Simulation summary

Compound & Symmetry & System & Method & Result & lab value \\
\hline
CuGa4AlTe8 & P-42m & +1.5% uniaxial strain along [001] & HSE06 & strong-absorption edge at α = 10 × 10⁴ cm⁻¹ 2.481 eV; spectral reflectance at 589 nm 27.94 %; n at 589 nm 3.213; Im(ñ) at 589 nm 0.291; n at 193 nm 1.829; Im(ñ) at 193 nm 2.450 & - \\
YGeTaO6 & P312 & -1% biaxial strain in the (0001) plane & mBJ & strong-absorption edge at α = 10 × 10⁴ cm⁻¹ 5.668 eV; spectral reflectance at 589 nm 9.865 %; n at 589 nm 1.916; Im(ñ) at 589 nm 0.000; n at 193 nm 2.284; Im(ñ) at 193 nm 0.960 & - \\
Mg3GeS2Se2 & Cmmm & - & r²SCAN & strong-absorption edge at α = 10 × 10⁴ cm⁻¹ 2.576 eV; spectral reflectance at 589 nm 29.59 %; n at 589 nm 3.386; Im(ñ) at 589 nm 0.017; n at 193 nm 2.109; Im(ñ) at 193 nm 2.089 & - \\
2H-CuAlO2 & P63/mmc & - & HSE06 & strong-absorption edge at α = 10 × 10⁴ cm⁻¹ 4.021 eV; spectral reflectance at 589 nm 12.19 %; n at 589 nm 2.073; Im(ñ) at 589 nm 0.000; n at 193 nm 1.556; Im(ñ) at 193 nm 1.107 & - \\
Na2LiAu3C6 & R32 & - & DSH & strong-absorption edge at α = 10 × 10⁴ cm⁻¹ 4.338 eV; spectral reflectance at 589 nm 11.38 %; n at 589 nm 2.018; Im(ñ) at 589 nm 0.000; n at 193 nm 2.195; Im(ñ) at 193 nm 1.070 & - \\
reidite (ZrSiO4) & I41/a & at 16 GPa & DD-r²SCANH & strong-absorption edge at α = 10 × 10⁴ cm⁻¹ 7.330 eV; spectral reflectance at 589 nm 9.779 %; n at 589 nm 1.910; Im(ñ) at 589 nm 0.000; n at 193 nm 2.166; Im(ñ) at 193 nm 0.000 & ZrSiO4 (zircon, I41/amd) at ambient pressure: refractive index 1.92 (at 589 nm, 298 K) \\
Zn3S2Se & P63mc & at 2 GPa & evGW@r²SCAN & strong-absorption edge at α = 10 × 10⁴ cm⁻¹ 4.974 eV; spectral reflectance at 589 nm 15.98 %; n at 589 nm 2.332; Im(ñ) at 589 nm 0.000; n at 193 nm 3.317; Im(ñ) at 193 nm 1.345 & - \\
Ba2Sc2O5 & Pbam & - & RS-DDH & strong-absorption edge at α = 10 × 10⁴ cm⁻¹ 6.063 eV; spectral reflectance at 589 nm 10.38 %; n at 589 nm 1.951; Im(ñ) at 589 nm 0.000; n at 193 nm 2.528; Im(ñ) at 193 nm 0.202 & - \\
SiC & P3m1 & - & B1WC & strong-absorption edge at α = 10 × 10⁴ cm⁻¹ 5.647 eV; spectral reflectance at 589 nm 19.05 %; n at 589 nm 2.549; Im(ñ) at 589 nm 0.000; n at 193 nm 3.766; Im(ñ) at 193 nm 0.634 & SiC (phase not stated): refractive index 2.68 (average) \\
GeSnO3 & Pm-3m & - & TM & strong-absorption edge at α = 10 × 10⁴ cm⁻¹ 2.928 eV; spectral reflectance at 589 nm 25.89 %; n at 589 nm 3.072; Im(ñ) at 589 nm 0.000; n at 193 nm 0.750; Im(ñ) at 193 nm 1.240 & - \\
ordered Mg0.8Hg0.2S & R-3m & - & PBEsol & strong-absorption edge at α = 10 × 10⁴ cm⁻¹ 2.743 eV; spectral reflectance at 589 nm 26.20 %; n at 589 nm 3.096; Im(ñ) at 589 nm 0.054; n at 193 nm 2.271; Im(ñ) at 193 nm 1.964 & - \\
AgSnTlS3 & Cmcm & +1.6% biaxial strain in the (001) plane, other dimensions held & PBEsol & strong-absorption edge at α = 10 × 10⁴ cm⁻¹ 1.464 eV; spectral reflectance at 589 nm 44.92 %; n at 589 nm 4.516; n at 193 nm 1.342; Im(ñ) at 193 nm 1.879 & - \\